First-principles data

[TASK] Al-site Si near the a-Al₂O₃/a-SiO₂ interface, at a depth of 4.9 Å in amorphous Al₂O₃ from interface 2, 5-fold coordinated by O (remark: one site in one model; a metastable level in HSE06; includes a wider rearrangement of the stack; not converged with the cell's size; the same calculation in HSE06 missed its lab check): transition level above valence band of amorphous Al2O3 (0/-1) = 4.19 eV